DFT results

CoSi2 on Si(111), with segregated Bi
functional: r²SCAN with HSE06 band edges
remark: this method failed its lab check
electron barrier: 0.22 eV
hole barrier: 0.90 eV

SnS monolayer on a PtTe2 electrode
functional: r²SCAN+rVV10 with HSE06 band edges
remark: this method failed a lab check: a barrier's change between two contacts, against spectra
electron barrier: 1.15 eV
hole barrier: 0.988 eV

a-Al0.8Hf0.2O1.6/WS2 monolayer stack
functional: r²SCAN with hybrid band edges
remark: a learned potential made the glass; this method failed its lab check
electron barrier: 1.955 eV
hole barrier: 3.032 eV

Be(0001) on top of corundum-structured Al2O3(0001)
functional: r²SCAN+rVV10 with HSE06 band edges
electron barrier: 5.15 eV

V3Rh on Si(001)
functional: r²SCAN with HSE06 band edges
remark: this method failed its lab check
electron barrier: 0.53 eV
hole barrier: 0.58 eV

GaN(0001)/Mg2Y interface
functional: r²SCAN with HSE06 band edges
remark: this method failed its lab check
electron barrier: -0.52 eV
hole barrier: 3.67 eV

GaP(110)/PtTe2 interface
functional: r²SCAN with HSE06 band edges
remark: this method failed its lab check
electron barrier: 1.28 eV
hole barrier: 0.95 eV

GaP(100)/HfRh3 interface
functional: r²SCAN with HSE06 band edges
remark: this method failed its lab check
electron barrier: 1.18 eV
hole barrier: 1.05 eV

RuAl(110) on ZnO(10−10) (wurtzite structure)
functional: r²SCAN+rVV10 with HSE06 band edges
electron barrier: 0.08 eV

SnO monolayer on a NiSi2(111) electrode
functional: r²SCAN+rVV10 with HSE06 band edges
remark: this method failed a lab check: a barrier's change between two contacts, against spectra
electron barrier: 1.643 eV
hole barrier: 2.346 eV

Fm-3m BaS(100) covered by Fm-3m TaN(100)
functional: r²SCAN+rVV10 with HSE06 band edges
remark: this method failed a lab check: a barrier's change between two metals on one substrate
electron barrier: 0.11 eV
hole barrier: 2.95 eV

ErGa2 on GaN(000-1)
functional: r²SCAN with HSE06 band edges
remark: this method failed its lab check; 4f levels left out
electron barrier: 1.20 eV
hole barrier: 1.95 eV

Hf(0001) on top of LaScO3(100)
functional: r²SCAN+rVV10 with HSE06 band edges
electron barrier: 1.31 eV

Ia-3d Gd3Ga5O12(110) covered by Fd-3m NdMg2(110)
functional: r²SCAN+rVV10 with HSE06 band edges
remark: this method failed a lab check: a barrier's change between two metals on one substrate; 4f levels left out
electron barrier: 1.02 eV
hole barrier: 4.18 eV

Ca(111) on top of AlF3(01−12)
functional: r²SCAN+rVV10 with HSE06 band edges
electron barrier: 2.59 eV

C2/m Ni3Sn4(001) on Fd-3m ZnGa2O4(100)
functional: r²SCAN+rVV10 with HSE06 band edges
remark: this method failed a lab check: a barrier's change between two metals on one substrate
electron barrier: 0.98 eV
hole barrier: 3.44 eV

P3221 SiO2(01-11) covered by Fddd TiSi2(111)
functional: r²SCAN+rVV10 with HSE06 band edges
remark: this method failed a lab check: a barrier's change between two metals on one substrate
electron barrier: 3.81 eV
hole barrier: 4.06 eV

Fm-3m ZrN(100) on R-3c FeBO3(10-14)
functional: r²SCAN+rVV10 with HSE06 band edges
remark: this method failed a lab check: a barrier's change between two metals on one substrate
electron barrier: 1.02 eV
hole barrier: 2.71 eV

a-Ga0.6Zr0.4O1.24N0.31/Si stack
functional: r²SCAN with hybrid band edges
remark: a learned potential made the glass; this method failed its lab check
electron barrier: 0.492 eV
hole barrier: 2.775 eV

Pmc21 ScAlN2(010) [wurtzite (10-10)] covered by P-3m1 TiTe2(0001)
functional: r²SCAN+rVV10 with HSE06 band edges
remark: this method failed a lab check: a barrier's change between two metals on one substrate
electron barrier: 3.42 eV
hole barrier: 0.79 eV

Ga in place of Si at the interface of WSi2(110) on Si(111), 1.95×10¹⁴ per cm²
functional: HSE06
remark: a nearly equal site gives another shift; an idealized interface; the same calculation in r2SCAN failed its lab check
electron barrier: 0.79 eV
hole barrier: 0.37 eV

Cm InGa3N4(010) [wurtzite (11-20)] covered by Im-3m Ta(110)
functional: r²SCAN+rVV10 with HSE06 band edges
remark: this method failed a lab check: a barrier's change between two metals on one substrate
electron barrier: 0.27 eV
hole barrier: 1.92 eV

AlAs(001)/CoSi2 interface
functional: r²SCAN with HSE06 band edges
remark: this method failed a lab check: a barrier's change between two contacts on one III–V crystal; this method failed a lab check: a barrier's change between two nitrides or other such compounds on Si or Ge
electron barrier: 0.93 eV
hole barrier: 1.06 eV

Ge(111)/ZrAs interface
functional: r²SCAN with HSE06 band edges
remark: this method failed its lab check
electron barrier: -0.06 eV
hole barrier: 0.71 eV

Fm-3m Pt(111) on Pmc21 InGaN2(010) [wurtzite (10-10)]
functional: r²SCAN+rVV10 with HSE06 band edges
remark: this method failed a lab check: a barrier's change between two metals on one substrate
electron barrier: 0.46 eV
hole barrier: 1.14 eV

4H-SiC(0001)/Re3B interface
functional: r²SCAN with HSE06 band edges
remark: this method failed its lab check
electron barrier: 1.15 eV
hole barrier: 1.98 eV

diamond(111)/MoAl5 interface
functional: r²SCAN with HSE06 band edges
remark: this method failed its lab check
electron barrier: 4.35 eV
hole barrier: 0.95 eV

amorphous Ba0.5P0.5O1.5N0.17 on GaN
functional: r²SCAN with hybrid band edges
remark: a learned potential made the glass; this method failed a lab check: barrier for electrons
electron barrier: 3.318 eV

CaSi on Si(001), with segregated W
functional: r²SCAN with HSE06 band edges
remark: this method failed its lab check
electron barrier: 0.68 eV
hole barrier: 0.44 eV

RuB2 on GaAs(001)
functional: r²SCAN with HSE06 band edges
remark: this method failed its lab check
electron barrier: 0.45 eV
hole barrier: 0.78 eV

R3m RbIO3(11-20) covered by P-3m1 TiTe2(0001)
functional: r²SCAN+rVV10 with HSE06 band edges
remark: this method failed a lab check: a barrier's change between two metals on one substrate
electron barrier: 1.78 eV
hole barrier: 1.80 eV

C2/c VS4(010) covered by Fm-3m Al(110)
functional: r²SCAN+rVV10 with HSE06 band edges
remark: this method failed a lab check: a barrier's change between two metals on one substrate
electron barrier: 1.00 eV
hole barrier: 0.56 eV